Calculated properties

crystal, space group, system, theory, vacuum work function [eV]
HfTa2C3, P4/nmm, (001) surface, DFT-r2SCAN, 3.51
Ni6Si2B, P-62m, "(10-10) facet, spin-restricted", DFT-r2SCAN, 5.02
WNiB, Pnma, "(001) facet, spin-restricted", DFT-PBEsol, 5.01
Ti4Mo3Co, R-3m, (11-23) facet, DFT-r2SCAN, 4.03
Na3Sc8Zr3S16, P6_3/mmc, (10-10) facet, DFT-r2SCAN, 3.56
BiIn3Te2, I4/mmm, (112) facet, r²SCAN+rVV10, 4.36
CaLaCu4, P6/mmm, (10-12) facet, DFT-r2SCAN, 2.58
InSb2Se3S3, P2/m, (001) facet, r²SCAN+rVV10, 6.05
Ni5Si4, P21/m, "(20-1) surface, no spin", DFT-r2SCAN, 4.63
Ba2O, P4/nmm, (201) facet, r²SCAN+rVV10, 2.19
Zr5As3O, P63/mcm, (10-11) surface, DFT-PBEsol, 3.55
Ca3Sc8In3S16, C2/m, (20-1) facet, r²SCAN+rVV10, 3.66
TaW2Mo2, I4/mmm, (105) facet, DFT-r2SCAN, 4.65
SrLa7Zr6N14, R-3, (10-11) facet, DFT-r2SCAN, 2.33
Mn7Si2B6, I-4m2, (116) facet, DFT-r2SCAN, 4.76
Ra2PtAu2, Cmcm, (010) facet, DFT-r2SCAN, 1.70
SmRh2Ge2, P4/nmm, (112) surface, DFT-r2SCAN, 4.12
ScTi5N3, C2/m, (001) surface, DFT-r2SCAN, 3.71
YSc4O6, Cmcm, (130) facet, DFT-r2SCAN, 2.42
ScHfN2, P6_3/mmc, (10-10) facet, DFT-r2SCAN, 3.43
HgCd2, P-3m1, (10-10) facet, r²SCAN+rVV10, 4.01
YAu2, I4/mmm, (110) facet, r²SCAN+rVV10, 3.83
MgNbIrZn, F-43m, (210) facet, DFT-r2SCAN, 3.66
Sc2B3C, Imm2, (010) surface, DFT-r2SCAN, 3.84